At the r2SCAN+rVV10 level, CdInBr3 (Pnma, no. 62) shows an isochoric specific heat at 298 K of 0.263 J/(g K).
At the DFT (r2SCAN) level, LiBaF3 (Pm-3m) shows an isochoric specific heat at 298 K of 0.542 J/(g K).
According to DFT (r2SCAN), HgCdO2 (C2/m) has an isochoric specific heat at 298 K of 0.246 J/(g K).
According to DFT (r2SCAN), Ba4AgCuO6 (Cmcm) has an isochoric specific heat at 298 K of 0.321 J/(g K).
According to r2SCAN+rVV10, CuH10C10P2O2I (C2, no. 5) has an isochoric specific heat at 298 K of 0.688 J/(g K).
At the DFT (r2SCAN) level, Cu3GeO2(PO4)2 (P2_1/m, no. 11) shows an isochoric specific heat at 298 K of 0.561 J/(g K).
According to DFT (r2SCAN), alpha-tellurium dioxide (P4_12_12, no. 92) has an isochoric specific heat at 298 K of 0.373 J/(g K).
At the r2SCAN+rVV10 level, rock-salt strontium telluride (Fm-3m, no. 225) shows an isochoric specific heat at 298 K of 0.227 J/(g K).
At the DFT (r2SCAN) level, Sr2Cu2S3 (C2/m, no. 12) shows an isochoric specific heat at 298 K of 0.411 J/(g K).
At the DFT (r2SCAN) level, Sr2BiAlS5 (Cmc2_1, no. 36) shows an isochoric specific heat at 298 K of 0.361 J/(g K).
According to r2SCAN+U, La4Ni3O8 (La438) (I4/mmm, no. 139) has an isochoric specific heat at 298 K of 0.372 J/(g K).
At the DFT (r2SCAN) level, TlSb4F13 (I-4, no. 82) shows an isochoric specific heat at 298 K of 0.419 J/(g K).
According to DFT (r2SCAN), Bi2Ge3O9 (P6_3/m, no. 176) has an isochoric specific heat at 298 K of 0.337 J/(g K).
According to DFT (r2SCAN), RbLaO2 (R-3m, no. 166) has an isochoric specific heat at 298 K of 0.353 J/(g K).
According to DFT (r2SCAN), Mg2BN2Br (C2/c) has an isochoric specific heat at 298 K of 0.648 J/(g K).
According to r2SCAN+rVV10, Ba2ZnSb2 (Cmc2_1, no. 36) has an isochoric specific heat at 298 K of 0.210 J/(g K).